First-principles data

We ran DFT-r2SCAN on Sc₂O₂Te (space group P3̄m1, #164) and found that its volume is 15.9 Å³ per atom.

When MnSiO₃ clinopyroxene is calculated with r2SCAN+U, the largest atomic magnetic moment is 4.23 Bohr magnetons, the μ_0M is 0.00 T and the E(lowest non-FM order) − E(FM) is -15 meV per magnetic atom.

We ran DFT-r2SCAN on ordered Sn₀.₅Ge₀.₅Se (space group R3m, #160) and found that its crystallographic density D_x is 5.24 g cm⁻³, its decomposition energy ΔE_d (compound minus competing phases) is 33 meV/atom and its cohesive energy E_c is 3.36 eV/atom.

When Ag₉Si₂O₁₁N (space group P1, #1) is calculated with r2SCAN+rVV10, the magnetic moment is 0.00 Bohr magnetons per atom.